Calculated properties

Ti0.6Zr0.4O2 gate dielectric on monolayer MoTe2 by r2SCAN (remark: a learned potential made the glass; this method failed its lab check) → density ρ of the insulating film 4.085 g/cm3, high-frequency dielectric constant of the insulator 4.584
rhombohedral Bi(0001) deposited on hexagonal BeO(10-10) by r2SCAN+rVV10 → shortest nearest-neighbor distance across the interface 3.15 Å, interface dipole 0.19 eV
P-3m1 PdTe2(0001) on I4/m Ba2CaWO6(101) by r2SCAN+rVV10 → shortest nearest-neighbor distance across the interface 3.12 Å, interface dipole 1.42 eV
double-layer BiS2 by r2SCAN+rVV10 (remark: this method failed a lab check: normal stiffness) → out-of-plane interlayer stiffness 59.0 GPa/nm
amorphous AlDyO3 on GaN by r2SCAN with hybrid band edges (remark: a learned potential made the glass; 4f levels left out) → VBO (barrier for holes) 1.422 eV
oP10-CrB4(100)/trigonal Nd2O2Se(01-11) interface by r2SCAN+rVV10 with HSE06 band edges (remark: this method failed a lab check: a barrier's change between two metals on one substrate; 4f levels left out) → Φ_Bn 0.93 eV, Φ_Bp 2.06 eV
orthorhombic InGaN2(100) [wurtzite (11-20)] deposited on tetragonal AgAuF4(100) by r2SCAN+rVV10 → work of interfacial separation 2.33 J m⁻², shortest nearest-neighbor distance across the interface 1.82 Å, interface dipole -1.13 eV
P-6m2 WC(10-10) on F-43m ScNiBi(100) by r2SCAN+rVV10 → shortest nearest-neighbor distance across the interface 1.93 Å, interface dipole 1.78 eV
orthorhombic Mo2C(010)/trirutile ZnSb2O6(101) interface by r2SCAN+rVV10 with HSE06 band edges (remark: this method failed a lab check: a barrier's change between two metals on one substrate) → Φ_Bn 0.36 eV, Φ_Bp 2.46 eV
tetragonal TiGa3(101) deposited on tetragonal Sr4P2O(001) by r2SCAN+rVV10 (remark: this method failed a lab check: work of separation) → work of interfacial separation 1.23 J m⁻²
fcc Ag(100) deposited on tetragonal BaHfN2(001) by r2SCAN+rVV10 (remark: this method failed a lab check: work of separation) → work of interfacial separation 0.86 J m⁻²
PdSe2 on WSe2 by r2SCAN+rVV10 with HSE06 band edges (remark: this method failed a lab check: barrier for holes) → hole barrier from the bottom layer into the top layer 0.686 eV